Calculated properties

Crystal	System	Functional	Remark	Result
FeSi-type ruthenium monosilicide	Cl interstitial defect	DFT (r2SCAN)	-	shortest Cl–Si bond length, q = +1 2.08 Å
α-In₂Se₃ monolayer	at +2% biaxial strain, in a form with sixfold metals and the middle anion centred (AbCaB), on the polar form's lattice	r²SCAN+rVV10	not checked against measurements	total energy referenced to the polar state 169.85 meV per 5-atom cell